PET-MAD-S 1.6 (machine-learned potential) gives In3GaP2As2 [Pmm2] an energy of formation of -0.4 eV/atom.
LDA predicts that AlB7P8 [Imm2] (remark: doubtful: it includes the strain energy of another functional's geometry) has an energy of formation of 0.2 eV/atom.
GGA-PBEsol predicts that H2TaNbO6 [R-3] has an energy of formation of -2.0 eV/atom.
MACE-MPA-0 (machine-learned potential) gives YLuPBi [R3m] an energy of formation of -1.2 eV/atom.
GGA-PBE predicts that MgZrH6 [R-3m] (remark: doubtful: it includes the strain energy of another functional's geometry) has an energy of formation of -0.2 eV/atom.
r²SCAN predicts that tetragonal perovskite BaTiO3 (remark: doubtful: it includes the strain energy of another functional's geometry) has an energy of formation of -3.4 eV/atom. When it is measured, the formation enthalpy is -1659.8 kJ/mol (298 K).
revTPSS gives RuGe2 [Cmce] (remark: doubtful: it includes the strain energy of another functional's geometry) an energy of formation of -0.2 eV/atom.
GGA-PBEsol gives Mg4ReN4 [P-43m] an energy of formation of -0.1 eV/atom.
revPBE+D3 gives Cu2InAlO4 [P312] (remark: doubtful: it includes the strain energy of another functional's geometry) an energy of formation of -1.5 eV/atom.
MACE-MPA-0 (machine-learned potential) predicts that InBN2 [Amm2] (remark: doubtful: it includes the strain energy of another functional's geometry) has an energy of formation of 0.1 eV/atom.
PET-OMat-S (machine-learned potential) predicts that Li4InH4 [I4/m] has an energy of formation of -0.2 eV/atom.
PBE+U predicts that EuNiSb [Pnma] has an energy of formation of -0.6 eV/atom.
PET-OMat-S (machine-learned potential) gives NiPtCu6 [Fm-3m] an energy of formation of -0.1 eV/atom.
GGA-PBE predicts that TiO2 [P3221] has an energy of formation of -3.0 eV/atom. Measurements on TiO2 (phase not stated) find a formation enthalpy of -939.7 kJ/mol (298.15 K).
MS2 gives ZrSiC2 [P63mc] (remark: doubtful: it includes the strain energy of another functional's geometry) an energy of formation of 0.1 eV/atom.
SevenNet-l3i5 (machine-learned potential) gives LaRu3GeSi [P6/mmm] an energy of formation of -0.6 eV/atom.
MACE-MPA-0 (machine-learned potential) predicts that β-FeB [Pnma] has an energy of formation of -0.4 eV/atom. Experimentally, it has a formation enthalpy of -72.8 kJ/mol (orthorhombic, 298 K).
PBE+U predicts that VCr2O3F3 [Pmn21] has an energy of formation of -2.7 eV/atom.
PET-OMat-S (machine-learned potential) gives Cs2VPbI6 [Fm-3m] an energy of formation of -1.1 eV/atom.
rev-vdW-DF2 gives KPS3 [C2/m] (remark: doubtful: it includes the strain energy of another functional's geometry) an energy of formation of -0.8 eV/atom.
GGA-PBEsol predicts that TiNbSi4 [Amm2] has an energy of formation of -0.6 eV/atom.
GGA-PBE gives BaSnPb2O6 [P4/mmm] (remark: doubtful: it includes the strain energy of another functional's geometry) an energy of formation of -1.1 eV/atom.
GGA-PBEsol predicts that K2Be2AsSb [P-6m2] has an energy of formation of -0.3 eV/atom.
GGA-PBEsol gives Al6P5As [C222] an energy of formation of -0.6 eV/atom.